We ran r2SCAN+rVV10 on a loss peak (mostly the bend of OH bonded to La and Si) in the infrared difference spectrum (after less before, reacting groups only, field normal to the surface, 20 cm-1 line width) of the step La-O-H* + Hf(NMe2)4 → La-O-Hf(NMe2)3* + HNMe2 (earlier: LaCp3 binds at O-H and loses Cp as CpH, then H2O replaces the grafted group's Cp with OH, releasing CpH (twice)) on α-cristobalite SiO2(101) surface with 4.9 single silanol groups per nm² (1.6 nm² per periodic cell) (remark: not checked against measurements; other bonds also changed, which the equation doesn't show; the product may have lower forms) and found that its infrared intensity lost (per cell, as that of one line of the same height) is 42 km/mol.